Computed values

r2SCAN+rVV10 run on amorphous SiCN:H with a hydrogen content of 21 at.% (simulation cell Si46N32C26H28), one N2 molecule, at one cell's lowest site, centred 2.36 Å from the nearest atom of the undisturbed glass, closest contact N to H 2.20 Å (remark: not checked against measurements; the glass is a bond-switching model; for the intact gas, which may also react with the glass) finished: solution energy (from the free gas, negative if bound) = -0.26 eV, zero-point correction to the solution energy = 0.03 eV
PBEsol on rescaled r2SCAN geometries run on TiAl3 [I4/mmm], C trapped at a vacancy of Al, the lowest of the inequivalent Al sites, C next to 2 Ti and 3 Al, including the vacancy's formation, C taken from diamond, removed Al referred to the pure element (remark: not checked against measurements) finished: solution energy (without zero-point energy) = 2.50 eV
RPBE on r2SCAN geometries run on niobium(IV) carbide [No. 225], Cu at an interstitial site (remark: not checked against measurements; the ideal crystal is unstable in this method) finished: solution energy (against bulk Cu) = 5.53 eV
r2SCAN+rVV10 run on hydrogenated amorphous silicon carbide (SiC:H) with 42% H (modelled as Si40C44H60), one HCl molecule, at one cell's lowest site, centred 2.44 Å from the nearest atom of the undisturbed glass, closest contact H to H 1.39 Å (remark: not checked against measurements; the glass is a bond-switching model; for the intact gas, which may also react with the glass) finished: solution energy (from the free gas, negative if bound) = -0.31 eV, zero-point correction to the solution energy = 0.04 eV
r2SCAN+rVV10 on r2SCAN geometries run on one Cu interstitial in carbon-doped oxide (SiCOH) with one in four bridges being CH2, charge -1, Fermi level at mid-gap, mean over cells' lowest sites (remark: not checked against measurements; the glass is a bond-switching model) finished: solution energy (against bulk Cu) = 3.27 eV, solution energy (against a free Cu atom) = -0.86 eV
PBEsol on rescaled r2SCAN geometries run on molybdenum [No. 229], Ar at an interstitial site, most stable site, Ar next to 4 Mo, Ar taken from Ar gas (remark: not checked against measurements) finished: solution energy (without zero-point energy) = 12.21 eV, solution energy (with zero-point energy from r2SCAN) = 12.28 eV
r²SCAN run on Na-atom interstitial in amorphous SiCN:H film material with hydrogen concentration of 21 at.%, charge +1, Fermi level at mid-gap, mean over cells' lowest sites (remark: not checked against measurements; the glass is a bond-switching model; the guest binds to a flaw of the glass in some cells; the glass settled further in some cells) finished: solution energy (against bulk Na) = -0.73 eV, solution energy (against a free Na atom) = -1.81 eV
r2SCAN+rVV10 on r2SCAN geometries run on interstitial Rh in amorphous Si3N4, charge +1, Fermi level at mid-gap, mean over cells' lowest sites (remark: not checked against measurements; a learned potential made the glass; the guest binds to a flaw of the glass in some cells) finished: solution energy (against bulk Rh) = 1.91 eV, solution energy (against a free Rh atom) = -3.88 eV
r²SCAN run on hafnium mononitride [No. 225], Pt incorporated on the Hf sublattice, rich limits set by the pure elements or spontaneous vacancies, ignoring other compounds (remark: not checked against measurements) finished: solution energy (Hf-rich, Pt from bulk Pt) = 4.20 eV, solution energy (N-rich, Pt from bulk Pt) = 3.31 eV
PBEsol on r2SCAN geometries run on WC [P-6m2], Ag on W's site (remark: not checked against measurements) finished: solution energy (against bulk Ag and bulk W) = 5.68 eV
PBEsol on rescaled r2SCAN geometries run on TaC [Fm-3m], B trapped at a vacancy of C, B next to 6 Ta, including the vacancy's formation, B taken from α-rhombohedral B, removed C referred to the pure element (remark: not checked against measurements) finished: solution energy (without zero-point energy) = -0.01 eV
r2SCAN on r2SCAN+rVV10 geometries run on amorphous SiO2 network, one Kr atom, at one cell's lowest site, centred 3.57 Å from the nearest atom of the undisturbed glass, closest contact Kr to O 3.58 Å (remark: not checked against measurements; a learned potential made the glass) finished: solution energy (from the free gas, negative if bound) = -0.09 eV